First-principles data

Zr3N [R-3c], (0001)-plane biaxial strain: -1.5% / LDA (VWN) / density of states at the Fermi level 0.857 states/eV per atom
VSnS4 [P3m1] / r2SCAN+rVV10 / magnetic moment 0.17 μB per atom
RuFe [Cmmm], under 16 GPa pressure / DFT-LDA / magnetic moment 1.40 μB per atom
epsilon-TiH2 [I4/mmm], +0.5% biaxial strain in the (110) plane / DFT-LDA / density of states within about 0.2 eV of the Fermi level 0.456 states/eV per atom / mean Fermi velocity 2.127 10⁵ m/s / energy relative to the unstrained cell 0.174 meV/atom / mean in-plane stress, positive in tension 0.202 GPa